Calculated properties

When CuIn4 (Im-3m) is calculated with G0W0@r2SCAN, the inelastic lifetime τ of 2 eV electrons in the G0W0 approximation is 9.3 fs, the inelastic mean free path (IMFP) of 2 eV electrons from G₀W₀ is 12.4 nm, the inelastic mean free path (IMFP) of 5 eV electrons from G₀W₀ is 3.2 nm, the G0W0 hole lifetime at 2 eV is 7.1 fs and the hole λ_inel (2 eV, G₀W₀) is 5.1 nm.

We ran G0W0@r2SCAN on Pd5Te (C2/m) and found that its inelastic lifetime τ of 2 eV electrons in the G0W0 approximation is 7.8 fs, its inelastic mean free path (IMFP) of 2 eV electrons from G₀W₀ is 4.5 nm, its inelastic mean free path (IMFP) of 5 eV electrons from G₀W₀ is 1.4 nm, its G0W0 hole lifetime at 2 eV is 3.1 fs and its hole λ_inel (2 eV, G₀W₀) is 0.5 nm.